Simulation summary

We ran r2SCAN on the (010) face of Cu₄Al₃ (space group Pm) (remark: on the CuAl side of (010), next to Al) and found that its r2SCAN N₂(g) dissociative chemisorption barrier is 0.63 eV.
We ran r2SCAN on α-Zn₃V₂O₈ and found that its static relative permittivity is 13.1.